Calculated properties

Zr6MnFe (space group Amm2) by r²SCAN -> formation energy 0.02 eV per atom
MgNi2Cl6 (space group C2/m) by r²SCAN+U+rVV10 -> formation energy -1.41 eV per atom
AgZn3 intermetallic (space group No. 59) by r²SCAN -> formation energy -0.04 eV per atom [experiment: AgZn3 (P63/mmc): formation enthalpy = -21.8 kJ/mol (298 K)]
NbMn3Rh4 intermetallic (space group No. 123) by r²SCAN -> formation energy -0.53 eV per atom
strontium uranium chloride SrUCl6 (space group No. 148) by r²SCAN+U -> formation energy -2.35 eV per atom
Y3Ru2Ge3 (space group Cmcm) by r²SCAN -> formation energy -0.85 eV per atom
Rb2MoI2Br4 (space group No. 12) by r²SCAN+U+rVV10 -> formation energy -1.19 eV per atom
LaRuSn3 intermetallic (space group No. 107) by r²SCAN -> formation energy -0.52 eV per atom
CaYRhGe2 (space group C2/m) by r²SCAN -> formation energy -0.93 eV per atom
LaMo2Ge2C (space group No. 123) by r²SCAN -> formation energy -0.46 eV per atom
La2Pt6Al intermetallic (space group No. 164) by r²SCAN -> formation energy -1.11 eV per atom
La3Pt8Ga intermetallic (space group No. 160) by r²SCAN -> formation energy -1.03 eV per atom
Ni15CuGe4 (space group P4/mmm) by r²SCAN -> formation energy -0.17 eV per atom
Ba6In2OF (space group No. 225) by r²SCAN+rVV10 -> formation energy -1.48 eV per atom
URu2Zn (space group P4/mmm) by r²SCAN -> formation energy -0.38 eV per atom
Y3Cu4P4O2 (space group No. 139) by r²SCAN -> formation energy -1.53 eV per atom